First-principles data

film of InP(111)A on rhombohedral Al2O3(0001), lattice match 2
functional: r²SCAN+rVV10
work per unit area to separate the interface into two free surfaces: 1.20 J m⁻²
minimum interfacial distance: 2.35 angstrom
interface dipole potential: 0.886 eV